## rhombohedral SnReF6 in R-3, lattice parameters set to PbReF6 values
vdW-DF results
mean electron effective mass: 2.06 m_e

## tetragonal Cr4Sn in I4/m
HSE06 hybrid DFT results
formation energy: 1.02 eV/atom

## Rb3AlF6 in I4/m
DFT (PBEsol) results
remark: doubtful: the cell is unstable against strain in DFT
elastic constant C11: 54.07 GPa
elastic constant C12: 30.99 GPa
elastic constant C13: 24.81 GPa
elastic constant C33: 82.42 GPa
elastic constant C44: -34.05 GPa

## MgHfNbC in P2/m
DFT (PBEsol) results
formation energy: -0.40 eV/atom

## tetragonal Cs5AuO2Te in P4/mmm, -0.75% axial strain in the [001] direction
DFT (PBEsol) results
onset of strong absorption (10 per μm): 2.556 eV
reflectance at 589 nm: 16.59 %
refractive index at 589 nm: 2.372
extinction coefficient at 589 nm: 0.062
refractive index at 193 nm: 1.563
extinction coefficient at 193 nm: 1.044

## monoclinic Ba2Sr2PbGeS8 in Pm
r2SCAN meta-GGA results
formation energy: -1.57 eV/atom

## tetragonal Ba2SnGeO6 in P4/mmm, biaxially strained by +2.4% in the (001) plane, cell otherwise fixed
MACE-MPA-0 (machine-learned potential) results
energy relative to the unstrained cell: 14.20 meV/atom
mean in-plane stress, positive in tension: 6.476 GPa

## trigonal NiRuF6 in P312, -3% axial strain in the [1-100] direction
OFR2 results
density of states within about 0.2 eV of the Fermi level: 0.595 states/eV per atom
spin polarisation near the Fermi level: -99.99 %
largest spin moment on one atom: 1.709 μB